Simulation summary

Hf4CoRh3 in I4/mmm by r²SCAN -> mean Bader charge on hafnium atoms 1.56 e, mean Bader charge on cobalt atoms -0.95 e, mean Bader charge on rhodium atoms -1.76 e
Na3Ca3AlSb4 in #186 by r²SCAN+rVV10 -> mean Bader charge on sodium atoms 0.81 e, mean Bader charge on calcium atoms 1.41 e, mean Bader charge on aluminum atoms 1.70 e, mean Bader charge on antimony atoms -2.09 e
RuOF3 in #19 by r²SCAN -> mean Bader charge on ruthenium atoms 2.37 e, mean Bader charge on oxygen atoms -0.74 e, mean Bader charge on fluorine atoms -0.55 e
YFe in #194 by r²SCAN+rVV10 -> mean Bader charge on yttrium atoms 1.12 e, mean Bader charge on iron atoms -1.12 e